PBEsol+DMFT run on Rb2MnCu2Te4 (rubidium manganese copper telluride), (110) surface slab, about 8 Å thick (on the ordered crystal's own axes), with S for the outermost Te finished: highest long-lived on-site d-electron moment in the paramagnetic (PM) phase = 3.665 Bohr magnetons, instantaneous d-shell moment (maximum over sites) = 3.857 Bohr magnetons